At the LAK ΔSCF on r2SCAN geometries level, a Zn atom (with a share of the trapped electrons; neighbours O at 1.95 and 2.27 Å; H at 1.75 Å; nearest metal Ga at 2.32 Å; 1.75 Å from the defect) at an O vacancy holding one H (charge -1; as H on metal; the missing O was bonded to 1 In and 2 Zn; nearest metals Zn at 1.9 Å, In at 2.4 Å, Zn at 2.8 Å, Ga at 3.2 Å and Ga at 3.4 Å) in low-density amorphous InGaZnO4 (5.24 g/cm³) (remark: not checked against measurements; a learned potential made the glass; metals trap two of the electrons, and in HSE06 such forms are almost never as stable as charge +1; without the cell's charged background, about 0.2 eV higher per unit of positive charge) shows a Zn 2p chemical shift in binding energy, referenced to the average of all Zn sites in the defect-free film of 0.26 eV.